EuCdGeS4 (Ama2, #40) / r²SCANh / spin magnetic moment μS on the europium atom: 6.90 μ_B
Eu3Fe5O12 (EuIG) (Ia-3d, #230) / DFT-PBEsol / spin magnetic moment μS on the europium atom: 6.13 μ_B / spin magnetic moment μS on the iron atom: 3.13 μ_B
EuGa2Se4 (Fddd, #70) / vdW-DF3-opt2 / spin magnetic moment μS on the europium atom: 6.80 μ_B
EuMnO3 (Pnma) / rVV10 / spin magnetic moment μS on the europium atom: 6.25 μ_B / spin magnetic moment μS on the manganese atom: 2.74 μ_B
EuSe2 (europium diselenide) (I4/mcm, #140) / DFT-PBEsol / spin magnetic moment μS on the europium atom: 6.65 μ_B
Eu (europium) (Im-3m, #229) / PBE+D3 / spin magnetic moment μS on the europium atom: 7.04 μ_B; vs measured: Eu (bcc, Im-3m): ordered moment 5.9 μB (for Eu, helicoidal structure)
K2EuSiSe5 (P21/c, #14) / DFT-r2SCAN / spin magnetic moment μS on the europium atom: 6.83 μ_B
EuOs4Sb12 (Im-3) / DFT-PBEsol / spin magnetic moment μS on the europium atom: 6.78 μ_B / spin magnetic moment μS on the osmium atom: 0.07 μ_B
Eu2ZnGe2OS6 (P-421m, #113) / DFT-HSE06 / spin magnetic moment μS on the europium atom: 6.88 μ_B
EuTiO3 (europium titanium oxide) (Pm-3m, #221) / BEEF-vdW / spin magnetic moment μS on the europium atom: 6.70 μ_B
Eu2W3O12 (C2/c) / PBE0 / spin magnetic moment μS on the europium atom: 5.90 μ_B
EuB6 (europium hexaboride) (Pm-3m, #221) / HSEsol / spin magnetic moment μS on the europium atom: 6.86 μ_B
EuCdGeSe4 (Ama2, #40) / r²SCAN+rVV10 / spin magnetic moment μS on the europium atom: 6.85 μ_B
Eu3In2P4 (Pnnm, #58) / revPBE / spin magnetic moment μS on the europium atom: 6.77 μ_B
EuIr2Si2 (I4/mmm, #139) / PBE+D3 / spin magnetic moment μS on the europium atom: 6.58 μ_B
Eu9MgB20O41S2 (P63/m, #176) / DFT-PBE / spin magnetic moment μS on the europium atom: 6.34 μ_B